Within B3LYP-D4/C-PCM, the third transition state in the aqueous cleavage of the Ga-O bond of Ga(OH)2(H2O)-OSi(OH)3 (a cluster model of a silicate of Ga) by HF (3 further explicit waters, etchant at 1 mol/L, a path on which the metal first binds the new group; at this point: Ga-O breaks) is found to have a Ga-O distance (bond to the leaving group) of 2.561 Å and a magnitude of the imaginary frequency of 67 cm-1.